crystal & system & method & remark & result \\
\hline
a-SiO₂ (4.1 OH/nm²) & reaction O-H* + HfCl4 → O-HfCl3* + HCl at a full inhibitor layer of CF3COOH (bound by CF3COOH + OH* → C2O2F3* + H2O; 3.4 per nm²), A = 1.45 nm² per cell & optB88-vdW//r2SCAN+rVV10 & not checked against measurements; one patch of a glass that a learned potential made; the slab has a lower form & ETS relative to the separated reactants 0.48 eV; transition-state energy relative to the adsorbed state 1.25 eV; ΔETS, inhibited minus uninhibited surface, each at its best site 1.17 eV; ΔE_rxn (separated reactants → adsorbed products) 0.44 eV; reaction energy to the fully separated products, referenced to the separated reactants 0.41 eV \\
monoclinic ZrO₂(-111), hydroxylated (4.5 bridging OH per nm²) & reaction O-H* + HfCp(NMe2)3 → O-Hf(C5H5)(NMe2)2* + HNMe2 (HfCp(NMe2)3 = (cyclopentadienyl)tris(dimethylamido)hafnium), A = 1.33 nm² per cell & optB88-vdW//r2SCAN+rVV10 & r2SCAN+rVV10 missed its lab check on barriers & ETS relative to the separated reactants -1.20 eV \\
amorphous SiO₂ (OH/Si = 1/6, modeled as Si₃₆O₇₅H₆) & reaction Si-OH + HF → Si-F + H2O of one molecule with one Si-OH bond, site-averaged over 3 representative bonds & r2SCAN+rVV10 & barely checked against measurements; the glass is a bond-switching model; probably about 0.2 eV too low, to judge by coupled cluster on molecules; at some sites a higher saddle may lie on the way & ETS (vs. free gas + empty glass) 0.59 eV; ETS − E(lowest state of the molecule beside the bond) 1.14 eV \\
amorphous Si₃N₄ surface with 4.3 NH₂ nm⁻² and 4.3 NH nm⁻² & reaction Mo(CO)6 → Mo(CO)5* + CO at a full inhibitor layer of acetic acid (bound by AcOH + NH2* → C2H3O2* + NH3; 4.3 per nm²), less one molecule per cell,, A = 1.16 nm² per cell & ωB97M-V//r2SCAN+rVV10 & not checked against measurements; its edge-sharing tetrahedra may be unusually reactive; one patch of a glass that a learned potential made; the slab has a lower form & ETS relative to the separated reactants 0.46 eV; transition-state energy relative to the adsorbed state 1.13 eV; ΔETS, inhibited minus uninhibited surface, each at its best site -0.11 eV; ΔE_rxn (separated reactants → adsorbed products) 0.00 eV; reaction energy to the fully separated products, referenced to the separated reactants 0.20 eV \\
bare C54-TiSi2(001) & reaction Hf(NMe2)4 → C8H23HfN4* + H* (by C-H scission; Hf(NMe2)4 = tetrakis(dimethylamido)hafnium) at a full inhibitor layer of trimethoxy(propyl)silane (bound by Si(nPr)(OMe)3 → SiC5H13O2* + CH3O*; 1.3 per nm²), 1.57 nm² cell & rev-vdW-DF2//r2SCAN+rVV10 & not checked against measurements; an unconfirmed saddle; the slab has a lower form & ETS relative to the separated reactants 0.27 eV; transition-state energy relative to the adsorbed state 0.95 eV; ΔETS, inhibited minus uninhibited surface, each at its best site 2.53 eV \\
pristine Cu(111) & reaction [C6H5S]* + RuO4 → [C6H5S]ORuO3* at a full inhibitor layer of benzenethiol (bound by PhSH → C6H5S* + ½ H2; 5.4 per nm²), less one molecule per cell,, A = 1.48 nm² per cell & optB88-vdW//r2SCAN+rVV10 & not checked against measurements; the top may be a constrained point on the way into the layer & ETS relative to the separated reactants 0.03 eV \\
a-HfO₂ (6.7 OH/nm²) & reaction O-H* + Hf(OtBu)4 → O-Hf(OtBu)3* + tBuOH (Hf(OtBu)4 = tetrakis(tert-butoxo)hafnium) at a full inhibitor layer of butanethiol (bound by BuSH + OH* → C4H9S* + H2O; 3.3 per nm²), A = 1.19 nm² per cell & HSE06-D3(BJ)//r2SCAN+rVV10 & not checked against measurements; a surface atom is drawn up, over an unknown barrier; an unconfirmed saddle; one patch of a glass that a learned potential made & ETS relative to the separated reactants 0.51 eV; ΔETS, inhibited minus uninhibited surface, each at its best site 2.64 eV \\
bare TiN(100) & reaction [C4H9S]* + Hf(NMe2)4 → NMe2* + [C4H9S]Hf(NMe2)3 (Hf(NMe2)4 = tetrakis(dimethylamido)hafnium) at a full inhibitor layer of butanethiol (bound by BuSH → C4H9S* + ½ H2; 5.6 per nm²), less one molecule per cell,, 1.78 nm² cell & r2SCAN+rVV10 & not checked against measurements; from a constrained structure, not a true saddle; the reference layer relaxed to a lower form & ETS relative to the separated reactants 2.55 eV \\